{"formula": "Pb6S2Se3Te", "sg": "C2/m, monoclinic", "xc": "HISS+SOC", "remark": "doubtful: the gap is so narrow that the bands may be crossed or inverted", "theoretical direct band gap [eV]": 0.097}
{"formula": "Ir2Ti", "sg": "Cmmm, orthorhombic", "xc": "DFT-PBEsol", "density of electronic states g(E) within roughly 0.2 eV on either side of the Fermi level [states/eV per atom]": 0.593, "polycrystalline shear modulus in the Voigt-Reuss-Hill approximation [GPa]": 148.4, "Young's modulus E in the Hill approximation [GPa]": 381.1, "Poisson's ratio (Hill)": 0.283, "longitudinal wave speed cL in a polycrystal [km s⁻¹]": 5.418, "polycrystalline transverse sound velocity [km s⁻¹]": 2.978}